Simulation summary

LAK on r2SCAN geometries predicts that a Ga atom (bonded to 5 O at 1.87 to 2.13 Å) in amorphous In-Ga mixed oxide with a molar In-to-Ga ratio of 1:2 (pristine structure from quench run 3) (remark: such values missed their lab check; a learned potential made the glass) has a nuclear quadrupole coupling constant C_Q of ⁷¹Ga of -17.8 MHz.
LAK on r2SCAN geometries gives a Ga atom (bonded to 4 O; 3.65 Å from the defect) at an O vacancy (charge 0; the missing O was bonded to 3 In; nearest metals In at 1.7 Å, In at 2.0 Å, In at 2.2 Å, In at 3.2 Å and In at 3.3 Å) in amorphous In-Ga mixed oxide with a molar In-to-Ga ratio of 2:1 (remark: such values missed their lab check; a learned potential made the glass) a nuclear quadrupole coupling constant C_Q of ⁷¹Ga of 10.3 MHz.
DFT-r2SCAN predicts that a Ga atom (bonded to 5 O; 2.51 Å from the defect) at interstitial H (charge +1; as a hydroxyl; nearest metals Ga at 2.4 Å, Ga at 2.5 Å, Ga at 2.5 Å, Ga at 2.6 Å and In at 3.2 Å) in amorphous In-Ga mixed oxide with a molar In-to-Ga ratio of 1:1 (remark: such values missed their lab check; a learned potential made the glass) has a nuclear quadrupole coupling constant C_Q of ⁷¹Ga of -27.1 MHz and a quadrupole asymmetry parameter η of 0.42.
r2SCAN with semicore states gives a Ga atom (bonded to 5 O at 1.89 to 2.07 Å) in non-crystalline In–Ga–Zn oxide with [In]:[Ga]:[Zn] = 3:2:1 (pristine structure from quench run 8) (remark: such values missed their lab check; a learned potential made the glass) a nuclear quadrupole coupling constant C_Q of ⁷¹Ga of 7.4 MHz.
DFT-r2SCAN gives a Ga atom (bonded to 4 O; 3.91 Å from the defect) at interstitial H (charge +1; as a hydroxyl; nearest metals Zn at 2.2 Å, Zn at 2.4 Å, In at 2.6 Å, Zn at 2.6 Å and Ga at 2.9 Å) in non-crystalline In–Ga–Zn oxide with [In]:[Ga]:[Zn] = 1:3:2 (remark: such values missed their lab check; a learned potential made the glass) a nuclear quadrupole coupling constant C_Q of ⁷¹Ga of -28.0 MHz and a quadrupole asymmetry parameter η of 0.31.
LAK on r2SCAN geometries gives a Ga atom (bonded to 4 O; 3.41 Å from the defect) at an O vacancy (charge +2; the missing O was bonded to 2 Ga and 1 Zn; nearest metals Ga at 1.8 Å, Zn at 2.3 Å, Ga at 2.4 Å, Ga at 3.1 Å and Ga at 3.1 Å) in amorphous Ga-Zn mixed oxide with a molar Ga-to-Zn ratio of 2:1 (remark: such values missed their lab check; a learned potential made the glass) a nuclear quadrupole coupling constant C_Q of ⁷¹Ga of -20.9 MHz.
LAK on r2SCAN geometries gives a Ga atom (bonded to 4 O; to 5 O without the defect; 2.24 Å from the defect) at an O vacancy (charge +2; the missing O was bonded to 1 Ga and 3 Zn; nearest metals Zn at 2.2 Å, Ga at 2.2 Å, Zn at 2.2 Å, Zn at 2.6 Å and Ga at 3.2 Å) in amorphous In-Ga-Zn oxide (In:Ga:Zn = 2:1:3) (remark: such values missed their lab check; a learned potential made the glass; includes a lasting rearrangement of the glass) a nuclear quadrupole coupling constant C_Q of ⁷¹Ga of 9.1 MHz.
LAK on r2SCAN geometries gives a Ga atom (bonded to 5 O; 3.92 Å from the defect) at an O vacancy (charge 0; the missing O was bonded to 1 In, 2 Ga and 1 Zn; nearest metals Ga at 1.5 Å, Zn at 1.7 Å, Ga at 2.3 Å, In at 2.3 Å and Ga at 3.5 Å) in non-crystalline In–Ga–Zn oxide with [In]:[Ga]:[Zn] = 1:4:1 (remark: such values missed their lab check; a learned potential made the glass) a nuclear quadrupole coupling constant C_Q of ⁷¹Ga of 15.1 MHz.
LAK on r2SCAN geometries predicts that a Ga atom (bonded to 5 O; 2.43 Å from the defect) at interstitial H (charge -1; as a hydroxyl; nearest metals Ga at 2.4 Å, In at 2.6 Å, Ga at 2.6 Å, Ga at 2.9 Å and In at 3.2 Å) in amorphous In-Ga mixed oxide with a molar In-to-Ga ratio of 1:5 (remark: such values missed their lab check; a learned potential made the glass; metals trap two of the electrons, and in HSE06 such forms are almost never as stable as charge +1; includes a lasting rearrangement of the glass) has a nuclear quadrupole coupling constant C_Q of ⁷¹Ga of 12.1 MHz.
DFT-r2SCAN gives a Ga atom (bonded to 4 O; 3.51 Å from the defect) at an O vacancy (charge +2; the missing O was bonded to 4 In; nearest metals In at 2.3 Å, In at 2.4 Å, In at 2.5 Å, In at 2.6 Å and Ga at 3.5 Å) in non-crystalline In–Ga–Zn oxide with [In]:[Ga]:[Zn] = 3:1:2 (remark: such values missed their lab check; a learned potential made the glass; the sign means little, as η is near 1) a nuclear quadrupole coupling constant C_Q of ⁷¹Ga of 15.2 MHz and a quadrupole asymmetry parameter η of 0.99.
LAK on r2SCAN geometries predicts that a Ga atom (bonded to 4 O; 3.96 Å from the defect) at interstitial H (charge -1; as H on metal; nearest metals Ga at 1.5 Å, Zn at 2.0 Å, Ga at 3.0 Å, Ga at 3.3 Å and Ga at 3.3 Å) in amorphous Ga-Zn mixed oxide with a molar Ga-to-Zn ratio of 5:1 (remark: such values missed their lab check; a learned potential made the glass; usually not the lowest form at this charge; includes a lasting rearrangement of the glass) has a nuclear quadrupole coupling constant C_Q of ⁷¹Ga of 16.3 MHz.
HSE06 on r2SCAN geometries gives a Ga atom (bonded to 4 O; 2.33 Å from the defect) at an O vacancy holding two H (charge +2; as one H on metal and a hydroxyl; the missing O was bonded to 1 In and 2 Ga; nearest metals Ga at 1.9 Å, In at 1.9 Å, Ga at 3.1 Å, Ga at 3.2 Å and Ga at 3.6 Å) in non-crystalline In–Ga–Zn oxide with [In]:[Ga]:[Zn] = 2:3:1 (remark: such values missed their lab check; a learned potential made the glass; includes a lasting rearrangement of the glass) a nuclear quadrupole coupling constant C_Q of ⁷¹Ga of 18.8 MHz.
LAK on r2SCAN geometries gives a Ga atom (bonded to 5 O at 1.87 to 2.05 Å) (the higher in coupling of 2 such) in amorphous form of Ga2O3 (pristine structure from quench run 8) (remark: such values missed their lab check; a learned potential made the glass; the sign means little, as η is near 1) a nuclear quadrupole coupling constant C_Q of ⁷¹Ga of -12.3 MHz.
HSE06 on r2SCAN geometries gives a Ga atom (bonded to 4 O; 3.92 Å from the defect) at interstitial H (charge -1; as a hydroxyl; nearest metals Zn at 2.4 Å, Zn at 2.4 Å, Zn at 2.6 Å, Zn at 2.7 Å and Zn at 3.2 Å) in amorphous Ga-Zn mixed oxide with a molar Ga-to-Zn ratio of 1:1 (remark: such values missed their lab check; a learned potential made the glass; metals trap two of the electrons; includes a lasting rearrangement of the glass) a nuclear quadrupole coupling constant C_Q of ⁷¹Ga of -9.9 MHz.
DFT-r2SCAN gives a Ga atom (bonded to 4 O; to 5 O without the defect; 2.38 Å from the defect) at an O vacancy (charge +2; the missing O was bonded to 1 Ga and 2 Zn; nearest metals Ga at 2.4 Å, Zn at 2.7 Å, Zn at 2.7 Å, Zn at 2.7 Å and Zn at 2.8 Å) in amorphous Ga-Zn mixed oxide with a molar Ga-to-Zn ratio of 1:5 (remark: such values missed their lab check; a learned potential made the glass) a nuclear quadrupole coupling constant C_Q of ⁷¹Ga of 19.5 MHz and a quadrupole asymmetry parameter η of 0.38.
HSE06 on r2SCAN geometries predicts that a Ga atom (bonded to 5 O; 2.37 Å from the defect) at interstitial H (charge -1; as H on metal; nearest metals Zn at 1.7 Å, Zn at 1.9 Å, In at 2.3 Å, Ga at 2.4 Å and Zn at 3.1 Å) in non-crystalline In–Ga–Zn oxide with [In]:[Ga]:[Zn] = 5:1:3 (remark: such values missed their lab check; a learned potential made the glass; usually not the lowest form at this charge) has a nuclear quadrupole coupling constant C_Q of ⁷¹Ga of 21.9 MHz.
DFT-r2SCAN predicts that a Ga atom (bonded to 4 O; 3.73 Å from the defect) at an O vacancy holding one H (charge -1; as H on metal; the missing O was bonded to 3 In and 1 Zn; nearest metals Zn at 1.7 Å, In at 1.9 Å, In at 2.0 Å, In at 2.4 Å and Ga at 3.7 Å) in non-crystalline In–Ga–Zn oxide with [In]:[Ga]:[Zn] = 2:1:1 (remark: such values missed their lab check; a learned potential made the glass; it may ionize in a larger cell; metals trap two of the electrons, and in HSE06 such forms are almost never as stable as charge +1) has a nuclear quadrupole coupling constant C_Q of ⁷¹Ga of -9.9 MHz and a quadrupole asymmetry parameter η of 0.82.
HSE06 on r2SCAN geometries predicts that a Ga atom (bonded to 4 O; 2.90 Å from the defect) at an O vacancy with one H 2.7 Å away (charge -1; as H on metal; the missing O was bonded to 1 In and 2 Zn; the metals nearest to the vacant site are Zn at 1.2 Å, Zn at 1.8 Å, In at 2.3 Å, Ga at 2.9 Å and Ga at 2.9 Å) in amorphous form of InGaZnO4 (remark: such values missed their lab check; a learned potential made the glass; metals trap two of the electrons, and in HSE06 such forms are almost never as stable as charge +1) has a nuclear quadrupole coupling constant C_Q of ⁷¹Ga of 14.0 MHz.
DFT-r2SCAN gives a Ga atom (bonded to 4 O; 3.65 Å from the defect) at an O vacancy holding one H (charge +1; as H on metal; the missing O was bonded to 2 In and 2 Ga; nearest metals Ga at 1.9 Å, In at 2.3 Å, Ga at 2.4 Å, In at 2.5 Å and Ga at 3.4 Å) in amorphous In-Ga oxide (In:Ga = 3:1) (remark: such values missed their lab check; a learned potential made the glass; the structure isn't a minimum in HSE06; includes a lasting rearrangement of the glass) a nuclear quadrupole coupling constant C_Q of ⁷¹Ga of 21.8 MHz and a quadrupole asymmetry parameter η of 0.39.
HSE06 on r2SCAN geometries gives a Ga atom (with a share of the trapped electrons; neighbours O at 1.86, 1.88 and 2.05 Å; nearest metal Zn at 2.41 Å; 2.38 Å from the defect) at an O vacancy holding one H (charge -1; as H on metal; the missing O was bonded to 2 Ga and 2 Zn; nearest metals Zn at 1.3 Å, Ga at 1.9 Å, Ga at 2.4 Å, Zn at 2.5 Å and Zn at 2.9 Å) in amorphous In-Ga-Zn oxide (In:Ga:Zn = 1:1:4) (remark: such values missed their lab check; a learned potential made the glass; metals trap two of the electrons, and in HSE06 such forms are almost never as stable as charge +1) a nuclear quadrupole coupling constant C_Q of ⁷¹Ga of -31.0 MHz and a quadrupole asymmetry parameter η of 0.70.
HSE06 on r2SCAN geometries gives a Ga atom (bonded to 4 O; 2.37 Å from the defect) at interstitial H (charge -1; as a hydroxyl; nearest metals Ga at 2.4 Å, Ga at 2.5 Å, In at 3.1 Å, Ga at 3.3 Å and Ga at 3.3 Å) in non-crystalline In–Ga–Zn oxide with [In]:[Ga]:[Zn] = 1:2:1 (remark: such values missed their lab check; a learned potential made the glass; metals trap two of the electrons, and in HSE06 such forms are almost never as stable as charge +1; includes a lasting rearrangement of the glass) a nuclear quadrupole coupling constant C_Q of ⁷¹Ga of -9.1 MHz.
HSE06 on r2SCAN geometries predicts that a Ga atom (bonded to 5 O; 3.75 Å from the defect) at an O vacancy (charge 0; the missing O was bonded to 2 In and 1 Zn; nearest metals In at 1.9 Å, Zn at 2.3 Å, Zn at 2.6 Å, In at 2.7 Å and Zn at 3.2 Å) in amorphous In-Ga-Zn oxide (In:Ga:Zn = 2:1:2) (remark: such values missed their lab check; a learned potential made the glass; it may ionize in a larger cell) has a nuclear quadrupole coupling constant C_Q of ⁷¹Ga of 22.3 MHz.
LAK on r2SCAN geometries predicts that a Ga atom (bonded to 4 O at 1.80 to 1.91 Å) in amorphous Ga-Zn mixed oxide with a molar Ga-to-Zn ratio of 1:2 (pristine structure from quench run 6) (remark: such values missed their lab check; a learned potential made the glass; the sign means little, as η is near 1) has a nuclear quadrupole coupling constant C_Q of ⁷¹Ga of -16.1 MHz.